Pb3SnS4 (space group Amm2)
functional: rVV10
lowest optical phonon frequency at Γ (imaginary shown as negative): -39.18 cm⁻¹

CrFe4Co (space group F-43m), on the lattice of CrFe4Pd
functional: PET-OMat-S (machine-learned potential)
lowest optical phonon frequency at Γ (imaginary shown as negative): 79.56 cm⁻¹

tetragonal BaNa2SiS4 (space group I-42m)
functional: PET-OMAD-S+D3(BJ) (machine-learned potential)
lowest optical phonon frequency at Γ (imaginary shown as negative): 64.05 cm⁻¹

monoclinic GaAl2B2P5 (space group Cm)
functional: r2SCAN
lowest optical phonon frequency at Γ (imaginary shown as negative): 110.3 cm⁻¹

monoclinic InSbV2O8 (space group P2), keeping the BiSbV2O8 lattice
functional: HSE06
lowest optical phonon frequency at Γ (imaginary shown as negative): -114.5 cm⁻¹

rhombohedral PbVO2 (space group R-3m), uniaxially strained by +2% along [11-20], zero transverse strain
functional: r2SCAN
remark: doubtful: the cells may be in different spin or electronic states, so their differences needn't come from the stated change
lowest optical phonon frequency at Γ (imaginary shown as negative): -497.1 cm⁻¹

two-layer pseudowollastonite (CaSiO3) (space group C2/c), -1.2% uniaxial strain along [001]
functional: r2SCAN
lowest optical phonon frequency at Γ (imaginary shown as negative): 73.96 cm⁻¹
orientationally averaged electronic relative permittivity εr,∞: 2.717
directionally averaged long-wavelength refractive index: 1.648
experimental value: unstrained CaSiO3 (α, pseudowollastonite, C2/c): refractive index 1.615

tetragonal MgRbCsSe2 (space group I-4m2)
functional: PET-OMAD-S (machine-learned potential)
lowest optical phonon frequency at Γ (imaginary shown as negative): -66.44 cm⁻¹

monoclinic Fe2Y2CSi2 (space group C2/m), at 3 gigapascals
functional: r2SCAN
lowest optical phonon frequency at Γ (imaginary shown as negative): 152.8 cm⁻¹

trigonal AgLaRb2I6 (space group P-3m1)
functional: r2SCAN
lowest optical phonon frequency at Γ (imaginary shown as negative): -25.27 cm⁻¹
orientationally averaged electronic relative permittivity εr,∞: 3.580
directionally averaged long-wavelength refractive index: 1.892
optical anisotropy Δn (ne − no): 0.045

monoclinic Sr2SiS4 (space group P21/m)
functional: PBEsol
lowest optical phonon frequency at Γ (imaginary shown as negative): -30.41 cm⁻¹

Ti2Si3C5 (space group P3m1), on the lattice of W2Si3C5
functional: PBEsol
lowest optical phonon frequency at Γ (imaginary shown as negative): 38.51 cm⁻¹